Calculated properties

Q: What does MACE-MPA-0 (machine-learned potential) give for Cu6TaVSe8 (#115) (ε_biax = -1% in the (001) plane)?
A: The volume is 22.7 Å³/atom.

Q: What does PBEsol give for PbTiO3 (P4mm) (+1.2% biaxial strain in the (001) plane)?
A: The calculated band gap is 1.62 eV.